Within MACE-MPA-0 (machine-learned potential), a Fe_Ni center (9-fold site) in Al₅Ni₂ (P6₃/mmc, #194) (site fraction 1/8) is found to have an energy of substitution of 0.29 eV.
A B_C center in C₂TaZr (R3̄m, #166) (site fraction 1/14) was studied in RPBE (remark: doubtful: it includes the strain energy of another functional's geometry), where its energy of substitution equals 0.44 eV.
An As_Ge center (site 2 of 2) in Ge₇Hf₆Ni₁₆ (Fm3̄m, #225) (site fraction 1/7) was studied in DFT (PBE) (remark: doubtful: it includes the strain energy of another functional's geometry), where its energy of substitution equals 0.00 eV.
A Cl_O center in anti-K2NiF4-type Ca₄OP₂ (site fraction 1/5) was studied in DFT (PBE), where its energy of substitution equals 5.00 eV.
Within DFT (PBE), an In_Hf center in HfO₄V (Cmmm, #65) (site fraction 1/4) (remark: doubtful: it includes the strain energy of another functional's geometry) is found to have an energy of substitution of 5.76 eV.
A Sb_Si center (site 2 of 2) in Si-XII (site fraction 1/32) was studied in revPBE (remark: doubtful: it includes the strain energy of another functional's geometry), where its energy of substitution equals 0.96 eV.
A Ru_Ni center (site 1 of 2) in CoNi₃Si₈ (Cmmm, #65) (site fraction 1/6) was studied in DFT (r2SCAN) (remark: doubtful: it includes the strain energy of another functional's geometry), where its energy of substitution equals 0.26 eV.
Within DFT (PBEsol), a Bi_S center (site 4 of 6) in ordered BeZn₃S₃Te₀.₅Se₀.₅ (Pm, #6) (site fraction 1/12) is found to have an energy of substitution of 3.51 eV.
Within DFT (PBEsol), a Bi_Zn center in Li₂Se₄SnZn (I4̄, #82) (site fraction 1/4) (remark: doubtful: it includes the strain energy of another functional's geometry) is found to have an energy of substitution of 2.19 eV.
Within DFT (PBEsol), In substituting for Mo (site 2 of 2) in TiMoN2 (P3m1) (1 in 8) is found to have an energy of substitution of 3.77 eV.
A Pd_Ir center (site 1 of 2) in ordered Hf₀.₅Ti₀.₅IrSi₂ (Pm, #6) (site fraction 1/8) was studied in DFT (r2SCAN) (remark: doubtful: it includes the strain energy of another functional's geometry), where its energy of substitution equals 0.08 eV.
Te substituting for Se in ZrTiCSe (R3m) (1 in 7) was studied in RPBE (remark: doubtful: it includes the strain energy of another functional's geometry), where its energy of substitution equals 1.37 eV.
An Ag_Pd center in PdPtSi (I4̄m2, #119) (site fraction 1/8) was studied in DFT (PBE), where its energy of substitution equals 1.62 eV.
Within DFT (PBEsol), a B_C center in CNb₂ (P3̄m1, #164) (site fraction 1/9) (remark: doubtful: it includes the strain energy of another functional's geometry) is found to have an energy of substitution of 0.67 eV.
A Sc_Nb center in NbS₄W (P6̄m2, #187) (site fraction 1/4) was studied in PBE+D3(BJ), where its energy of substitution equals 0.07 eV.
A Pb_Ga center in CuPt-ordered In₀.₅Ga₀.₅As (site fraction 1/7) was studied in DFT (PBE), where its energy of substitution equals 1.11 eV.
Within DFT (PBEsol), Cd substituting for In (next to 2 As and 2 Sb) in In2Al2AsSb3 (Pmm2) (1 in 8) is found to have an energy of substitution of 0.56 eV.
An Al_Si center in ordered Si₀.₅Ge₀.₅ (P3m1, #156) (site fraction 1/18) was studied in rSCAN (remark: doubtful: it includes the strain energy of another functional's geometry), where its energy of substitution equals 0.31 eV.
Within DFT (PBEsol), a Ge_Sb center in ordered In₀.₅Al₀.₅Sb (P4̄m2, #115) (site fraction 1/16) (remark: doubtful) is found to have an energy of substitution of 0.61 eV.
A Hf_Ta center in C₂TaY (R3̄m, #166) (site fraction 1/7) was studied in PET-OMAD-S (machine-learned potential), where its energy of substitution equals 0.01 eV.
Within SevenNet-0+D3(BJ) (machine-learned potential), a Cl_Se center in HfSSe (P3m1, #156) (site fraction 1/9) is found to have an energy of substitution of -0.89 eV.
S substituting for N (site 1 of 2) in Sc2InN3 (Immm) (under +2.4% of biaxial strain in the (001) plane ({110} on the underlying cubic axes), 1 in 15) was studied in MACE-MPA-0 (machine-learned potential), where its energy of substitution equals 0.74 eV.
A F_O center (site 1 of 6) in ordered Ba₁.₅Sr₁.₅P₂O₈ (C2/m, #12) (site fraction 1/16) was studied in DFT (PBEsol), where its energy of substitution equals 2.46 eV.
An Al_Si center (6-fold site) in spinel N₄Si₃ (site fraction 1/12) was studied in MACE-MPA-0 (machine-learned potential), where its energy of substitution equals -0.40 eV.